Calculated properties

LiGeBO4 (space group I-4), N on O's site by DD-RSH-CAM (remark: further charges may be stable) => acceptor ionization energy (0/−1) 5.45 eV, (0/−1) defect level below the bottom of the conduction band 3.81 eV
CaCr1.5Al0.5O4 (space group Pnma), random alloy by r2SCAN+U => formation energy from the elements -2.87 eV atom⁻¹
rutile TiO2 (space group P42/mnm), Pd on Ti's site by DD-RSH-CAM (remark: further charges may be stable) => 0–0 transition energy for electron capture starting from charge state 0 2.04 eV, structural relaxation energy after a defect of charge 0 captures an electron 1.09 eV, average phonon energy ⟨ħω⟩ for electron trapping at a defect of charge 0 82 meV, lower bound to the Huang-Rhys S factor for electron capture at a centre in charge state 0 13.2, classical barrier for nonradiative electron capture in the 0 charge state 0.21 eV, photoluminescence peak energy for radiative recombination of a conduction-band electron with the defect in charge state 0 0.95 eV
ZnMoTeO6 (space group P21212, No. 18), fluorine-for-oxygen substitution (F_O), growth environment most conducive to this defect, lattice site 4c (0.22, 0.67, 0.11) by r2SCAN+rVV10 with HSE06 band edges => defect formation energy at the valence band maximum (q = +1) -1.85 eV, defect formation energy at the valence band maximum (q = 0) 1.47 eV, defect formation energy at the valence band maximum (q = -1) 4.82 eV